Within RPBE//r2SCAN+rVV10, the reaction Ru(EtCp)2 → C14H17Ru* + H* (by C-H scission; Ru(EtCp)2 = bis(ethylcyclopentadienyl)ruthenium) on clean Cu(110) surface (1.08 nm² periodic slab model) (remark: r2SCAN+rVV10 missed its lab check on barriers) is found to have a transition-state energy (relative to the separated reactants) of 2.05 eV.
The reaction SiH(NMe2)3 → Si(NMe2)3* + H* (SiH(NMe2)3 = tris(dimethylamino)silane) at a full inhibitor layer of butanethiol (bound by BuSH → C4H9S* + ½ H2; 6.1 per nm²), less one molecule per cell, on clean W(110) surface (surface cell area 1.48 nm², p = 10 Pa) was studied in transition-state theory on r2SCAN+rVV10 (remark: not checked against measurements; from a constrained structure, not a true saddle; the inhibitors move aside, over an unknown barrier; the reference layer relaxed to a lower form; with estimated vibrations), where its Arrhenius activation energy of the reaction from the adsorbed state (250 °C) equals 3.85 eV, its log10 of the prefactor of the reaction from the adsorbed state in s⁻¹ (250 °C) equals 10.3, its log10 of the rate constant of the reaction from the adsorbed state in s⁻¹ (250 °C) equals -26.8 and its log10 of the reaction probability per collision (250 °C) equals -41.1.
The reaction LaCp3 → La(C5H5)2* + C5H5* (LaCp3 = tris(cyclopentadienyl)lanthanum) on clean TiN (100) facet (1.16 nm² periodic slab model) was studied in RPBE//r2SCAN+rVV10 (remark: r2SCAN+rVV10 missed its lab check on barriers; crowded by its periodic images; the path was followed in a higher electronic state), where its activation barrier (from the adsorbed state) equals 0.94 eV and its transition-state energy (relative to the separated reactants) equals 1.84 eV.
Within r2SCAN+rVV10, the reaction MoO2(acac)2 → C10H13MoO6* + H* (by C-H scission, on the surface's metal atoms; MoO2(acac)2 = bis(acetylacetonato)dioxomolybdenum) on bare cubic-phase TaN(100) with a distortion (1.54 nm² periodic slab model) (remark: not checked against measurements; a structure isn't fully relaxed; its electronic state is in doubt; other bonds change too; the ideal slab's distortion is peculiar to this cell) is found to have a reaction energy (from the separated reactants to the adsorbed products) of -8.09 eV.